Si(001)/Er3Si5(11-21) heterointerface with C atoms occupying Si sites (0.42×10¹⁴ cm⁻²) was studied in r²SCAN (remark: another sort of site lies lower; a nearly equal site gives another shift; an idealized interface; this method failed its lab check), where its segregation energy from bulk Si equals -0.44 eV, its dopant energy at the interface relative to that in bulk Er3Si5 equals -0.88 eV and its n-SBH shift relative to the undoped interface equals -0.01 eV.

Within r2SCAN+rVV10 with HSE06 band edges, a Cd(0001)/ZrSiO4(100) stack is found to have a Φ_Bn of 1.34 eV.

a Cr(110)/IrSi(011) stack was studied in r2SCAN+rVV10, where its work of separation equals 3.92 J/m², its W_ad (capped at 2γ_metal) equals 3.92 J/m², its angle of contact equals 75 deg and its interlayer distance at the interface equals 1.88 angstrom.

Within r²SCAN, a film of Hf2Ga on H-terminated diamond(001) is found to have an areal energy density of the interface of 1.93 J/m².

Within r2SCAN+rVV10 with HSE06 band edges, NaBr(100) [Fm-3m]/GaN(110) [F-43m] is found to have a band offset VBM(NaBr) − VBM(GaN) of -0.79 eV and a band offset CBM(NaBr) − CBM(GaN) of 1.54 eV.

the In2Se3-tet/GaS vdW heterojunction was studied in r2SCAN+rVV10, where its E_bind equals 11.93 meV/Å^2, its van der Waals gap equals 3.544 angstrom and its interface dipole energy equals 0.028 eV.

ZrSi(001) [Cmcm] grown on SiC(110) [F-43m] was studied in r2SCAN+rVV10 (remark: this method failed a lab check: work of separation), where its work of separation equals 2.77 J/m².

Within r²SCAN, a film of C49-TiSi2 on InP(001) is found to have an areal energy density of the interface of 0.51 J/m².

Within r2SCAN+rVV10, HfN(100) [Fm-3m] grown on KTbS2(10-11) [R-3m] is found to have a closest atomic contact across the interface of 2.61 angstrom and an interface dipole potential of -0.01 eV.

TiO2(110) [P42/mnm]/In4Sn3O12(01-1) [P-1] was studied in r2SCAN+rVV10 with HSE06 band edges, where its band offset VBM(TiO2) − VBM(In4Sn3O12) equals 0.16 eV and its band offset CBM(TiO2) − CBM(In4Sn3O12) equals 0.76 eV.

a film of RuB2 on InP(110) was studied in r2SCAN with HSE06 band edges (remark: this method failed its lab check), where its Φ_Bn equals 0.13 eV and its Φ_Bp equals 1.21 eV.

the 1L-MoS2–a-HfO1.71N0.19 interface was studied in dielectric-dependent PBE0 (remark: a learned potential made the glass; this method failed its lab check), where its calculated E_g of the dielectric equals 5.295 eV.